Computed values

gas-phase reaction Ga(iPr)3 + HF → Ga(iPr)2F + C3H8
functional: ωB97M-V//PBE0-D3(BJ)
remark: not checked against measurements; the barrier from the reactants' complex may be much higher
ΔH^‡ at 298 K for one step, referenced to isolated reactants: 8.9 kJ/mol
activation Gibbs energy ΔG‡ at 298 K and 1 bar for a single step, with separated reactants as the zero of energy: 51 kJ/mol
activation Gibbs energy ΔG‡ at 500 K and 1 bar for a single step, with separated reactants as the zero of energy: 79 kJ/mol
activation Gibbs energy ΔG‡ at 700 K and 1 bar for a single step, with separated reactants as the zero of energy: 108 kJ/mol

gas-phase reaction Ru(C2H5)Cp(CO)2 + C6H5OH → Ru(OC6H5)(C2H5)(CO)2 + CpH, second reactant: a molecular model of a phenolic hydroxyl; surface modeled: an oxidised carbon mask, or a resist
functional: r2SCAN-D4//ωB97X-D3(BJ)
remark: not checked against measurements; the saddle lies below the separated products; part of the path wasn't followed, so the barrier may be higher
enthalpy of activation at 298 K (singlet pathway, from separated reactants): 84.5 kJ/mol

the gas-phase ligand exchange SiH3N(CH3)2 + Al(CH3)3 → SiH3CH3 + Al(N(CH3)2)(CH3)2
functional: CCSD(T)//ωB97X-D3(BJ)
remark: not checked against measurements
enthalpy of activation at 298 K (singlet pathway, from separated reactants): 6.4 kJ/mol

the gas-phase silylation TiBr4 + SiHCl3 → Ti(SiCl3)Br3 + HBr
functional: ωB97M-V//ωB97X-D3(BJ)
remark: not checked against measurements
enthalpy of activation at 298 K (singlet pathway, from separated reactants): 203.6 kJ/mol

gas-phase protolytic ligand exchange between WCl5 and CH3CH(CH3)OH forming W(CH3CH(CH3)O)Cl4 and HCl
functional: PBE0-D3(BJ)//ωB97X-D3(BJ)
remark: the same calculation in ωB97M-V missed its lab check on activation energies; strong spin-orbit coupling is left out
doublet TS enthalpy relative to isolated reactants (T = 298 K): -22.3 kJ/mol

the gas-phase reaction MoOBr3 + SiH4 → Mo(O)HBr2 + SiH3Br
functional: CCSD(T)//PBE0-D3(BJ)
remark: not checked against measurements
ΔH^‡ at 298 K for one step, referenced to isolated reactants: 53.7 kJ/mol

the gas-phase insertion TiI4 + SiF2 → Ti(SiF2I)I3
functional: ωB97M-V//ωB97X-D3(BJ)
remark: this method missed its lab check on activation energies
enthalpy of activation at 298 K (singlet pathway, from separated reactants): -5.0 kJ/mol

gas-phase reaction Mo(NtBu)2(NMe2)2 + H2O → Mo(NtBu)2(NMe2)(OH) + HNMe2
functional: ωB97M(2)//PBE0-D3(BJ)
remark: not checked against measurements; the barrier from the reactants' complex may be much higher
ΔH^‡ at 298 K for one step, referenced to isolated reactants: 6.6 kJ/mol

gas-phase reaction GeI4 + H2O → GeI3(OH) + HI
functional: PBE0-D3(BJ)
remark: not checked against measurements; the barrier from the reactants' complex may be much higher
ΔH^‡ at 298 K for one step, referenced to isolated reactants: 95.9 kJ/mol
entropy of activation at 298 K and 1 bar (elementary step, from separated reactants): -137 J/(mol K)

gas-phase reaction SiI3OCH3 → SiHI3 + HCHO
functional: optB88-vdW//PBE0-D3(BJ)
remark: the same calculation in ωB97M-V missed its lab check on main-group barriers
ΔH‡ at 298 K for one step: 294.0 kJ/mol

the gas-phase reaction Pt(CH3)2(cod) → Pt(cyclo[CH2CH2CHCHCH2CHCHCH])(CH3) + CH4, cod: 1,5-cyclooctadiene
functional: PBE0-D3(BJ)
remark: the same calculation in ωB97M-V missed its lab check on main-group barriers; a bond opens before this saddle, over an unknown barrier
ΔH‡ at 298 K for one step: 219.7 kJ/mol
ΔS‡ at 298 K and 1 bar for one step: 17 J/(mol K)

the gas-phase reaction MoO2Br2 + SiH3OH → MoO(OSiH3)(OH)Br2, second reactant: a molecular model of a lone silanol, in its smallest model; surface modeled: silica
functional: ωB97M-V//ωB97X-D3(BJ)
remark: not checked against measurements
enthalpy of activation at 298 K (singlet pathway, from separated reactants): 66.4 kJ/mol

gas-phase reaction Se(iPr)2 → SeH(iPr) + propene
functional: r2SCAN-D4//PBE0-D3(BJ)
remark: not checked against measurements
enthalpy of activation, ΔH‡, at T = 298 K for one step: 212.4 kJ/mol

gas-phase reaction HCl + cyclo[NHSiH2NHSiH2] → NH2SiH2NHSiH2Cl, second reactant: a molecular model of a silazane ring of two Si; surface modeled: silicon nitride
functional: PBE0-D3(BJ)//ωB97X-D3(BJ)
remark: not checked against measurements; a structure keeps a stray imaginary mode
enthalpy of activation at 298 K (singlet pathway, from separated reactants): 11.4 kJ/mol

the gas-phase reaction Rh(EtCp)(cod) + NH3 → Rh(NH2)(cod) + EtCpH, cod: 1,5-cyclooctadiene
functional: ωB97M-V//PBE0-D3(BJ)
remark: not checked against measurements; the saddle lies below the separated products; the barrier from the reactants' complex may be much higher
ΔH^‡ at 298 K for one step, referenced to isolated reactants: 152.9 kJ/mol
activation Gibbs energy ΔG‡ at 298 K and 1 bar for a single step, with separated reactants as the zero of energy: 198 kJ/mol
activation Gibbs energy ΔG‡ at 500 K and 1 bar for a single step, with separated reactants as the zero of energy: 229 kJ/mol
activation Gibbs energy ΔG‡ at 700 K and 1 bar for a single step, with separated reactants as the zero of energy: 260 kJ/mol

gas-phase reaction CH3C(O)OH + Si(OH)3(Si(OH)3) → SiH(OH)3 + Si(OH)3(OC(O)(CH3)), second reactant: a molecular model of an oxygen vacancy, which is an Si-Si bond; surface modeled: silica
functional: r2SCAN-D4//ωB97X-D3(BJ)
remark: not checked against measurements
enthalpy of activation at 298 K (singlet pathway, from separated reactants): 87.5 kJ/mol